1. YZn4 in I4/mmm: DFT (r2SCAN) electric field gradient V_zz at Y 3.41 ×10²¹ V/m², electric field gradient asymmetry η at the yttrium nucleus 0.00
2. ScHfCuZn in P4mm: DFT (r2SCAN) bulk modulus 105 GPa
3. PuSbSe4Tl2 in P2/m: r2SCAN+rVV10 m_e*[010] 0.19 m_0, electron effective mass along a direction 4° from [101] 0.20 m_0, electron effective mass along a direction 9° from [10−1] 1.6 m_0
4. SSi3Te3Y8 in R-3m: r2SCAN+rVV10 average net Bader charge per Y atom 1.61 e, average net Bader charge per Si atom -2.26 e, average net Bader charge per Te atom -1.49 e, average net Bader charge per S atom -1.58 e